crystal & space group & system & functional & calculated band gap [eV] \\
\hline
TaW2Pb & Ama2 & - & WC & 0.00 \\
Ca2CdO3 & P-3m1 & in the Ca2MgO3 lattice & evGW0@r2SCAN & 4.94 \\
CrAsS4 & - & 2D sheet & HSE06 & 0.00 \\
L10 NiFe & P4/mmm & +2.25% shear strain between [001] and [100] & PBEsol+DMFT & 0.00 \\
Pd5Cu4 & I4/mmm & - & HSE06 & 0.00 \\
Fe3Ni4 & R3 & - & HSE06 & 0.00 \\
TiSTe & P2/m & - & PBEsol & 0.00 \\
MoAu2 & P6/mmm & - & r²SCAN & 0.00 \\